Simulation summary

In the lab, Co17Y2 (P63/mmc) shows a saturation magnetisation of 1.26 T (hexagonal, 298 K). According to DFT-r2SCAN, hexagonal Co17Y2 has a largest atomic moment of 1.93 μB, a magnetisation of 1.39 T, a size of the spin polarisation at Fermi level of 67 % and a lead of parallel spins over the best other order of 90 meV per magnetic atom. At the r2SCAN+rVV10 level, Bi3Nb2Sc3 (P63/mcm, hexagonal) shows a formation energy of -0.42 eV/atom.